Computed values

amorphous HfO₂ with 6.7 OH/nm², dimethylbis(methylcyclopentadienyl)hafnium adsorbed on a full inhibitor layer of aniline (bound by aniline + OH* → C6H6N* + H2O; 4.2 per nm²), less one molecule per cell,, surface cell area 1.19 nm² by ωB97M-V//r²SCAN+rVV10 (remark: not checked against measurements; one patch of a glass that a learned potential made) → energy of molecular adsorption, with negative values meaning bound -0.98 eV
amorphous In-Ga-Zn oxide (In:Ga:Zn = 3:1:1), O atom (bonded to 4 In; 3.68 Å from the defect) at interstitial H (charge -1; as a hydroxyl; nearest metals In at 2.7 Å, In at 2.7 Å, In at 2.9 Å, In at 3.0 Å and Ga at 3.0 Å) by r2SCAN (remark: not checked against measurements; a learned potential made the glass; metals trap two of the electrons, and in HSE06 such forms are almost never as stable as charge +1; without the cell's charged background, about 0.2 eV higher per unit of positive charge; with the core hole its sign may differ) → O 1s binding energy shift without final-state effects, relative to the O average in the defect-free film 0.51 eV, initial-state oxygen 1s core-electron binding energy minus that of the same atom without the defect -0.02 eV
clean (001) face of TiSi₂ in the C54 structure, surface Ti atom (bonded to 8 Si, and to Cl and Ti of the adsorbate; level with the adsorbate-free surface's top heavy atom; one of 2 alike) beside reacted TiCl4 (split into Cl3Ti (on Si and Ti) and Cl (on Ti)), 0.64 nm⁻² coverage by r²SCAN on r²SCAN+rVV10 geometries (remark: the thin slab distorts; the surface is metastable, as it has a lower form; other products may be lower) → ground-state QTAIM charge of Ti 1.32 e, Q_Bader of Ti (final state, incl. core-hole charge) 0.92 e
isolated neutral Cs–Lu diatomic system, lowest potential curve found, separated-atom asymptote set to zero by scalar-relativistic r²SCAN (remark: not checked against measurements) → interaction energy at a separation of 0.4 Å 8376.2 eV, interaction energy at a separation of 0.45 Å 5761.3 eV, interaction energy at a separation of 0.5 Å 4096.6 eV, interaction energy at a separation of 0.6 Å 2227.1 eV, interaction energy at a separation of 0.7 Å 1266.9 eV, interaction energy at a separation of 0.8 Å 749.5 eV
isolated Zr atom on a suspended pristine 1H-MoS₂ monolayer, at its landing site by r²SCAN+rVV10 → net atomic charge of Zr from Bader analysis 1.61 e, Hirshfeld spin moment of Zr 0.00 Bohr magnetons, total magnetisation 0 Bohr magnetons, shortest zirconium–sulfur distance 2.30 Å, shortest zirconium–molybdenum distance 3.28 Å
gas-phase dissociative ionization e⁻ + HfCp(NH2)2 → Hf(NH2)2 + Cp⁺ + 2 e⁻ by PBE0-D3(BJ)//ωB97X-D3(BJ) (remark: not checked against measurements; the spin-orbit correction may lower a closed shell slightly too much) → thermochemical threshold at 0 K 12.60 eV
reaction Sn(O)H(g) + e⁻ → SnH⁺(g) + O(g) + 2e⁻ by PBE0-D3(BJ)//ωB97X-D3(BJ) (remark: not checked against measurements) → thermochemical threshold at 0 K 10.91 eV
bare W(110), reaction [C2H5S]* + Hf(NMe2)4 → NMe2* + [C2H5S]Hf(NMe2)3 (Hf(NMe2)4 = tetrakis(dimethylamido)hafnium) at a full inhibitor layer of diethyl sulfide (bound by Et2S → C2H5S* + C2H5*; 2.7 per nm²), less one molecule per cell,, 1.48 nm² cell, gas at 10 Pa by transition-state theory on rev-vdW-DF2//r²SCAN+rVV10 (remark: not checked against measurements; from a constrained structure, not a true saddle; the products lie above the transition state; with estimated vibrations) → log10(r_net / s⁻¹) per site at 150 °C, competing reactions neglected -13.5, log10(r_net / s⁻¹) per site at 250 °C, competing reactions neglected -12.2, log10(r_net / s⁻¹) per site at 350 °C, competing reactions neglected -11.3
diamond cubic Si, interstitial cobalt, charge +1, spin 1, about Td symmetry, nucleus: Si with 4 Si at 2.36 to 2.39 Å and 1 Co at 2.74 Å, 2.74 Å from the atom with the most spin, mean of 6 alike by r²SCAN on HSE06 geometries → net unpaired spin inside the atomic Voronoi polyhedron -0.004 electrons
zinc-blende InAs (space group F-43m), F on As's site, charge +2, F relaxed off the site, no free-carrier scattering, 1e20 defects/cm³ by r²SCAN + T-matrix and Boltzmann transport (remark: this method missed its lab check on dopants that give free carriers; the defect's scattering is probably a little low; the host's gap nearly or wholly closes in this functional; rough, as a distortion around the defect is nearly unstable) → k_L (T = 300 K, boundary scattering length 20 nm) 2.21 W/(m K), k_L (T = 300 K, boundary scattering length 100 nm) 3.48 W/(m K), k_L (T = 300 K, boundary scattering length 1000 nm) 5.04 W/(m K)
SiC (space group P6₃mc), Ge on C's site at the single Shockley stacking fault (4,2) on (0001), 6H polytype, Zhdanov symbol read towards the Si-terminated face, charge state q = 0 by r2SCAN (remark: not checked against measurements) → ΔE_seg (site adjacent to the fault plane, nearest position, negative = segregation favored) 0.005 eV, E_seg at the most stable site near the fault, negative for binding 0.004 eV
gas-phase dissociation In(allyl)2 → In(allyl) + allyl by CCSD(T)//ωB97X-D3(BJ) (remark: not checked against measurements; a structure keeps a stray imaginary mode) → energy required to break the bond at T = 0 K 0.31 eV
rutile TiO₂ with 2 Al_Ti and 1 V_O per 8-f.u. cell, (100) film, biaxial strain ε = +1%, minimum-energy configuration among those sampled, P1, ideal rutile coordinate system by PBEsol (remark: not checked against measurements) → a 4.496 Å, b-axis length 4.594 Å, unit cell parameter c 2.978 Å, volume per formula unit 30.74 Å3, largest cell-angle deviation Δθ_max from 90° 2.0 °
reaction AlCl₂(NSi₂H₆)(g) → AlCl₂(g) + NSi₂H₆(g) by ωB97M-V//ωB97X-D3(BJ) (remark: not checked against measurements) → energy required to break the bond at T = 0 K 4.85 eV
SiHSiH* → 2 SiH* on Ru(101̄1) by harmonic transition-state theory on RPBE//rev-vdW-DF2 → common logarithm of the rate constant of the back reaction in s⁻¹ per site, at 300 °C and unit coverages 5.9
(100)-oriented orthorhombic Hf₀.₅Zr₀.₅O₂ on amorphous SiO₂, mean line of the regular O atoms inside the amorphous SiO2 in a stack by HSE06 ΔSCF (remark: one small model of the interface; the alloy is an ordered stand-in; includes this model's interface dipole) → core-level O 1s binding energy (from the valence band maximum of orthorhombic Hf0.5Zr0.5O2, calibrated to one measured line) 529.13 eV
gas-phase dissociation HfCp2(NH2)2⁺ → HfCp(NH2)2⁺ + Cp by ωB97M-V//ωB97X-D3(BJ) (remark: not checked against measurements) → ΔE of dissociation at 0 K 2.24 eV
perovskite-type SrTiO₃ in which lanthanum replaces 1 of the strontium atoms and aluminum replaces 1 of the titanium atoms in 4 formula units, lowest arrangement found, (111) film at +2% biaxial strain, space group P1, pseudocubic axes a ≤ b ≤ c by PBEsol (remark: the same calculation in PBEsol on the r2SCAN+rVV10 structure missed its lab check; for one orientation of the dopants) → a-axis high-frequency permittivity ε_∞ 5.62, bb component of the electronic dielectric tensor 5.66, optical-frequency dielectric constant for E ∥ c 5.71
amorphous In-Zn oxide (In:Zn = 1:1), O atom (bonded to 3 In and 1 Zn at 2.08 to 2.25 Å), defect-free, quenched sample 2 by r2SCAN (remark: such values missed their lab check; a learned potential made the glass) → oxygen-17 quadrupolar coupling C_Q -2.89 MHz, EFG tensor asymmetry 0.67
the reaction Ti(CH3)Cl* → TiCl* + CH3* on N/Ti-terminated TiN(100) by rev-vdW-DF2 (remark: this method puts whole depositions too far uphill) → reaction energy for separately adsorbed reactants and products 1.48 eV
CF₃C(O)₂CHC(O)CF₂O(a) → CF₂C(O)CHC(CF₃)(O)O(a) + O(a) on the Cu(111) facet by rev-vdW-DF2 (remark: not checked against measurements) → reaction energy for separately adsorbed reactants and products 1.17 eV
amorphous InGaZnO4 of low density (4.75 g/cm³), O atom (bonded to 2 Ga and 1 Zn at 1.83 to 2.07 Å), defect-free, quenched sample 6 by r²SCAN with semicore states (remark: such values missed their lab check; a learned potential made the glass) → oxygen-17 quadrupolar coupling C_Q -5.01 MHz
the gas-phase reaction HN(CH3)2 + Si(NH2)(OSiH3)3 → NH3 + Si(OSiH3)3(N(CH3)2), second reactant: a molecular model of an amino group on oxide; surface modeled: silicon oxynitride by PBE0-D3(BJ)//ωB97X-D3(BJ) (remark: not checked against measurements) → heat of reaction ΔH at 298 K -4.4 kJ mol⁻¹
TiO₂/SnO₂ superlattice (rutile phase, (100) stacking), period of 3 + 1 cation planes, relaxed to zero stress, P2, referred to the parent rutile axes by r²SCAN+rVV10 (remark: not checked against measurements) → a 4.633 Å, b-axis length 4.627 Å, unit cell parameter c 3.013 Å, volume per formula unit 32.29 Å3, largest cell-angle deviation Δθ_max from 90° 0.1 °
MoSi₂ (molybdenum silicide) (space group I4/mmm), free-standing 0.8 nm diameter [100] nanowire, longitudinal transport at 300 K, one 12-atom Mo₄Si₈ unit per period by PBEsol + non-self-consistent spin-orbit coupling on rescaled r²SCAN geometries (remark: not checked against measurements) → ballistic conductance 3.34 G₀, ballistic electrical conductance divided by cross-section area 0.519 ×10¹⁵ S/m², area-normalized ballistic conductance relative to bulk 4.43, conductivity normalised by its bulk value at the same constant τ 1.75
gas-phase reaction InFCl2 → InCl2 + F by r²SCAN-D4//PBE0-D3(BJ) (remark: not checked against measurements) → reaction enthalpy for bond cleavage at 298 K 431.3 kJ mol⁻¹
rock-salt phase of MgO, I4/mmm film in (001) orientation, strained -1% along both in-plane directions by PBEsol (remark: not checked against measurements) → wavenumber of the lowest-lying optic mode at the Brillouin-zone centre (16-atom cell, no LO–TO splitting) 272 cm^-1, highest zone-centre optical phonon frequency in the 16-atom cell without LO-TO splitting 570 cm^-1
one nitrogen atom introduced into the amorphous Ti₄₂Si₈N₅₀ structure, in one cell, at the highest saddle of the easiest endless path, with nearby atoms N 1.39, Ti 2.02, Ti 2.02, Ti 2.13, Ti 2.17 Å away, without zero-point energy by r2SCAN (remark: not checked against measurements; exchange with the host's own atoms wasn't searched, and may be easier; for H in metallic glasses such barriers are mostly above the measured ones; a learned potential made the glass) → permeability activation energy E_Φ per atom referenced to N₂(g) 1.38 eV
ZrN (space group Fm-3m), Sn migration by the interstitial mechanism by r2SCAN → Q_Bader(Sn), lowest-energy state -0.66 e, μ(Sn) in the lowest-energy state 0.0 Bohr magnetons, ground-state relaxation volume 32.3 Å3, minimum Sn-N distance in the ground state 2.02 Å, minimum Sn-Zr distance in the ground state 2.52 Å
non-crystalline Ga-Zn oxide of metal composition Ga:Zn = 1:5, O atom (neighbours Zn at 1.92 Å (which has 4 O), Zn at 1.93 Å (3 O), Zn at 2.00 Å (4 O), Zn at 2.03 Å (3 O); 2.46 Å from the defect) at an O vacancy holding one H (charge +1; as H on metal; the missing O was bonded to 4 Zn; nearest metals Zn at 1.7 Å, Zn at 2.1 Å, Zn at 2.7 Å, Zn at 2.7 Å and Ga at 3.2 Å) by HSE06 on r²SCAN geometries (remark: such values missed their lab check; a learned potential made the glass) → oxygen-17 quadrupolar coupling C_Q -2.02 MHz, EFG tensor asymmetry 0.44
6-atom copper cluster supported on bare β-Si₃N₄(0001), lowest-energy structure found, unreacted with the surface by rev-vdW-DF2 (remark: the same calculation in r2SCAN+rVV10 missed its lab check; the surface is metastable, as it has a lower form) → island binding energy per atom with respect to well-separated adatoms (> 0 if bound) 0.28 eV, energy per atom relative to the bulk metal 0.20 eV, binding energy per atom relative to free atoms (positive = bound) 3.39 eV, fragmentation energy into adsorbed clusters of 4 and 2 atoms 0.22 eV, fragmentation energy into adsorbed clusters of 3 and 3 atoms 0.59 eV
P4mm PbTiO₃(001) slab between two SrO-terminated SrRuO₃(001) electrodes held at the same potential, film: 17 cation layers, termination: TiO₂, biaxial strain: -1%, electrodes: SrRuO₃ (cubic perovskite) strained to the film, model: abrupt single-domain by TASK on r²SCAN+rVV10 geometries (remark: the same calculation in r2SCAN+rVV10 missed its lab check; sensitive to spin; carriers spilled into the film in r2SCAN+rVV10, so barriers and fields reflect a pinned band edge, not the interface; includes any change in the interface's bonding) → change in electron Schottky barrier height on polarization reversal (P away from minus toward the electrode) 2.02 eV